Computed values

Formula & Case & Method & Remark & Result \\
\hline
amorphous Ga-Zn oxide (Ga:Zn = 5:1) & O atom (bonded to 3 Ga; 1.94 Å from the defect) at an O vacancy with one H 2.9 Å away (charge -1; as H on metal; the missing O was bonded to 3 Ga; the metals nearest to the vacant site are Ga at 1.6 Å, Ga at 1.6 Å, Ga at 2.1 Å, Ga at 3.4 Å and Ga at 3.4 Å) & LAK on r2SCAN geometries & such values missed their lab check; a learned potential made the glass; metals trap two of the electrons & ¹⁷O C_Q 3.64 MHz \\
a-InZnO (In:Zn = 1:2) & O atom (bonded to 4 Zn; 2.93 Å from the defect) at an O vacancy holding one H (charge +1; as H on metal; the missing O was bonded to 2 In and 2 Zn; nearest metals Zn at 1.9 Å, In at 2.3 Å, Zn at 2.6 Å, In at 2.7 Å and Zn at 3.1 Å) & r2SCAN meta-GGA & such values missed their lab check; a learned potential made the glass & ¹⁷O C_Q -3.67 MHz; asymmetry parameter of the nuclear quadrupole interaction 0.72 \\
amorphous In$_{2}$O$_{3}$ (a-In$_{2}$O$_{3}$) & O atom (bonded to 4 In; 3.26 Å from the defect) at an O vacancy holding one H (charge +1; as H on metal; the missing O was bonded to 4 In; nearest metals In at 2.3 Å, In at 2.4 Å, In at 2.5 Å, In at 2.6 Å and In at 3.5 Å) & r2SCAN meta-GGA & such values missed their lab check; a learned potential made the glass & ¹⁷O C_Q -0.65 MHz; asymmetry parameter of the nuclear quadrupole interaction 0.46 \\
a-GaZnO (Ga:Zn = 1:1) & O atom (bonded to 1 Ga and 2 Zn; 2.91 Å from the defect) at an O vacancy (charge +2; the missing O was bonded to 2 Ga and 1 Zn; nearest metals Zn at 1.8 Å, Ga at 2.0 Å, Ga at 2.4 Å, Ga at 3.0 Å and Zn at 3.2 Å) & HSE06 on r2SCAN geometries & such values missed their lab check; a learned potential made the glass & ¹⁷O C_Q 6.12 MHz \\
a-InGaO (In:Ga = 3:1) & O atom (bonded to 4 In at 2.08 to 2.36 Å), defect-free, quenched sample 6 & r2SCAN meta-GGA & such values missed their lab check; a learned potential made the glass & ¹⁷O C_Q 1.51 MHz; asymmetry parameter of the nuclear quadrupole interaction 0.73 \\
a-InGaO (In:Ga = 2:1) & O atom (bonded to 2 In and 1 Ga; 2.63 Å from the defect) at an O vacancy holding one H (charge -1; as H on metal; the missing O was bonded to 4 In; nearest metals In at 2.0 Å, In at 2.2 Å, In at 2.4 Å, In at 2.6 Å and Ga at 3.4 Å) & LAK on r2SCAN geometries & such values missed their lab check; a learned potential made the glass; it may ionize in a larger cell; metals trap two of the electrons, and in HSE06 such forms are almost never as stable as charge +1; includes a lasting rearrangement of the glass & ¹⁷O C_Q 4.30 MHz \\
In-Ga-Zn oxide (amorphous, 2:3:1 metal atomic ratio) & O atom (bonded to 1 In, 1 Ga and 1 Zn; 2.85 Å from the defect) at an O vacancy (charge +2; the missing O was bonded to 2 Ga and 1 Zn; nearest metals Zn at 2.2 Å, In at 2.5 Å, Ga at 2.7 Å, Ga at 3.0 Å and Zn at 3.2 Å) & r2SCAN meta-GGA & such values missed their lab check; a learned potential made the glass & ¹⁷O C_Q 6.16 MHz; asymmetry parameter of the nuclear quadrupole interaction 0.65 \\
amorphous In-Ga-Zn oxide (In:Ga:Zn = 1:4:1) & O atom (bonded to 1 In and 2 Ga; 3.40 Å from the defect) at interstitial H (charge +1; as a hydroxyl; nearest metals Ga at 2.4 Å, In at 2.8 Å, Ga at 2.8 Å, Ga at 3.0 Å and In at 3.1 Å) & LAK on r2SCAN geometries & such values missed their lab check; a learned potential made the glass & ¹⁷O C_Q 4.91 MHz \\
a-GaZnO (Ga:Zn = 2:1) & O atom (bonded to 1 Ga and 2 Zn; 2.58 Å from the defect) at interstitial H (charge -1; as H on metal; nearest metals Ga at 1.6 Å, Ga at 2.7 Å, Zn at 3.0 Å, Zn at 3.0 Å and Ga at 3.1 Å) & LAK on r2SCAN geometries & such values missed their lab check; a learned potential made the glass; usually not the lowest form at this charge & ¹⁷O C_Q 4.62 MHz \\
amorphous In-Ga oxide (In:Ga = 1:2) & O atom (bonded to 1 In and 2 Ga; 2.92 Å from the defect) at an O vacancy holding one H (charge -1; as H on metal; the missing O was bonded to 1 In and 2 Ga; nearest metals Ga at 1.6 Å, In at 1.7 Å, Ga at 2.1 Å, Ga at 3.2 Å and Ga at 3.8 Å) & HSE06 on r2SCAN geometries & such values missed their lab check; a learned potential made the glass; metals trap two of the electrons, and in HSE06 such forms are almost never as stable as charge +1 & ¹⁷O C_Q -3.72 MHz \\
amorphous In-Zn oxide (In:Zn = 5:1) & O atom (bonded to 3 In; 2.11 Å from the defect) at interstitial H (charge +1; as a hydroxyl; nearest metals In at 2.5 Å, In at 2.6 Å, In at 2.7 Å, In at 2.8 Å and In at 3.2 Å) & LAK on r2SCAN geometries & such values missed their lab check; a learned potential made the glass; the sign means little, as η is near 1 & ¹⁷O C_Q 2.53 MHz \\
amorphous Ga$_{2}$O$_{3}$ (a-Ga$_{2}$O$_{3}$) & O atom (bonded to 4 Ga; to 3 Ga without the defect; 2.36 Å from the defect) at interstitial H (charge -1; as H on metal; nearest metals Ga at 1.7 Å, Ga at 1.8 Å, Ga at 2.6 Å, Ga at 2.9 Å and Ga at 3.2 Å) & HSE06 on r2SCAN geometries & such values missed their lab check; a learned potential made the glass; usually not the lowest form at this charge & ¹⁷O C_Q 5.43 MHz \\
In-Ga-Zn oxide (amorphous, 2:1:3 metal atomic ratio) & O atom (bonded to 1 In and 3 Zn; 2.61 Å from the defect) at interstitial H (charge -1; as H on metal; nearest metals In at 1.8 Å, Zn at 2.4 Å, Zn at 2.5 Å, In at 2.8 Å and Zn at 3.0 Å) & HSE06 on r2SCAN geometries & such values missed their lab check; a learned potential made the glass; usually not the lowest form at this charge; the sign means little, as η is near 1 & ¹⁷O C_Q -1.59 MHz \\
a-InGaO (In:Ga = 1:5) & O atom (bonded to 3 Ga; 3.74 Å from the defect) at interstitial H (charge +1; as a hydroxyl; nearest metals Ga at 2.3 Å, Ga at 2.5 Å, Ga at 2.6 Å, Ga at 2.7 Å and Ga at 2.9 Å) & r2SCAN meta-GGA & such values missed their lab check; a learned potential made the glass & ¹⁷O C_Q 3.13 MHz; asymmetry parameter of the nuclear quadrupole interaction 0.65 \\
In-Ga-Zn oxide (amorphous, 5:1:3 metal atomic ratio) & O atom (bonded to 3 In and 1 Zn; 3.24 Å from the defect) at an O vacancy with one H 3.7 Å away (charge +1; as H on metal; the missing O was bonded to 3 In and 1 Zn; the metals nearest to the vacant site are Zn at 1.6 Å, In at 2.1 Å, In at 2.6 Å, Zn at 3.0 Å and In at 3.0 Å) & r2SCAN meta-GGA & such values missed their lab check; a learned potential made the glass & ¹⁷O C_Q -2.60 MHz; asymmetry parameter of the nuclear quadrupole interaction 0.16 \\
amorphous In-Zn oxide (In:Zn = 1:3) & O atom (bonded to 1 In and 3 Zn; 3.37 Å from the defect) at an O vacancy (charge 0; the missing O was bonded to 1 In and 3 Zn; nearest metals Zn at 1.5 Å, Zn at 1.5 Å, In at 2.1 Å, Zn at 2.5 Å and Zn at 3.0 Å) & LAK on r2SCAN geometries & such values missed their lab check; a learned potential made the glass; it may ionize in a larger cell & ¹⁷O C_Q -1.31 MHz \\
In-Ga-Zn oxide (amorphous, 3:1:1 metal atomic ratio) & O atom (bonded to 2 In and 1 Ga; 2.52 Å from the defect) at an O vacancy with one H 3.9 Å away (charge -1; as H on metal; the missing O was bonded to 2 In and 1 Zn; the metals nearest to the vacant site are Ga at 1.1 Å, Zn at 1.8 Å, Zn at 2.0 Å, In at 3.3 Å and Zn at 3.4 Å) & HSE06 on r2SCAN geometries & such values missed their lab check; a learned potential made the glass; it may ionize in a larger cell; metals trap two of the electrons, and in HSE06 such forms are almost never as stable as charge +1 & ¹⁷O C_Q 5.42 MHz \\
a-InZnO (In:Zn = 2:1) & O atom (bonded to 3 In and 1 Zn; 2.66 Å from the defect) at an O vacancy (charge +2; the missing O was bonded to 1 In and 3 Zn; nearest metals Zn at 1.9 Å, Zn at 2.3 Å, Zn at 2.4 Å, In at 2.5 Å and In at 3.3 Å) & r2SCAN meta-GGA & such values missed their lab check; a learned potential made the glass & ¹⁷O C_Q 1.75 MHz; asymmetry parameter of the nuclear quadrupole interaction 0.53 \\
In-Ga-Zn oxide (amorphous, 3:2:1 metal atomic ratio) & O atom (bonded to 2 In and 1 Ga; 3.13 Å from the defect) at an O vacancy (charge +2; the missing O was bonded to 1 In and 2 Ga; nearest metals Ga at 1.7 Å, In at 2.3 Å, Ga at 2.9 Å, Ga at 3.0 Å and In at 3.5 Å) & HSE06 on r2SCAN geometries & such values missed their lab check; a learned potential made the glass & ¹⁷O C_Q 4.87 MHz \\
a-InGaO (In:Ga = 1:1) & O atom (bonded to 1 In and 2 Ga; 3.43 Å from the defect) at an O vacancy with one H 4.3 Å away (charge -1; as H on metal; the missing O was bonded to 1 In and 2 Ga; the metals nearest to the vacant site are Ga at 1.6 Å, Ga at 1.7 Å, In at 1.8 Å, Ga at 2.7 Å and Ga at 4.2 Å) & HSE06 on r2SCAN geometries & such values missed their lab check; a learned potential made the glass; metals trap two of the electrons, and in HSE06 such forms are almost never as stable as charge +1 & ¹⁷O C_Q 4.04 MHz \\
a-GaZnO (Ga:Zn = 1:2) & O atom (bonded to 2 Ga and 1 Zn; 3.89 Å from the defect) at interstitial H (charge -1; as a hydroxyl; nearest metals Zn at 2.4 Å, Ga at 2.6 Å, Zn at 2.6 Å, Ga at 2.6 Å and Zn at 3.0 Å) & LAK on r2SCAN geometries & such values missed their lab check; a learned potential made the glass; metals trap two of the electrons, and in HSE06 such forms are almost never as stable as charge +1 & ¹⁷O C_Q 4.58 MHz \\
In-Ga-Zn oxide (amorphous, 1:3:2 metal atomic ratio) & O atom (bonded to 1 Ga and 2 Zn; 3.59 Å from the defect) at interstitial H (charge -1; as a hydroxyl; nearest metals Zn at 2.3 Å, Zn at 2.4 Å, Ga at 2.6 Å, In at 2.6 Å and In at 3.0 Å) & HSE06 on r2SCAN geometries & such values missed their lab check; a learned potential made the glass; metals trap two of the electrons, and in HSE06 such forms are almost never as stable as charge +1 & ¹⁷O C_Q 5.41 MHz \\
a-InZnO (In:Zn = 1:1) & O atom (bonded to 1 In and 2 Zn; 3.26 Å from the defect) at an O vacancy with one H 4.1 Å away (charge -1; as H on metal; the missing O was bonded to 2 In and 2 Zn; the metals nearest to the vacant site are Zn at 1.6 Å, In at 1.8 Å, In at 2.5 Å, In at 3.1 Å and Zn at 3.3 Å) & HSE06 on r2SCAN geometries & such values missed their lab check; a learned potential made the glass; metals trap two of the electrons, and in HSE06 such forms are almost never as stable as charge +1 & ¹⁷O C_Q 5.11 MHz \\
In-Ga-Zn oxide (amorphous, 3:1:2 metal atomic ratio) & O atom (bonded to 1 In and 2 Ga; 3.21 Å from the defect) at an O vacancy (charge 0; the missing O was bonded to 1 In and 2 Zn; nearest metals Zn at 1.7 Å, Zn at 1.8 Å, In at 1.8 Å, In at 3.2 Å and Ga at 3.5 Å) & HSE06 on r2SCAN geometries & such values missed their lab check; a learned potential made the glass & ¹⁷O C_Q 5.45 MHz \\